First-principles data

Calculations on an isolated sheet of ZrSe2I2 in C2/m (4 layers) with r²SCAN+D3(BJ) yield a cleaving energy of 0.23 J m⁻².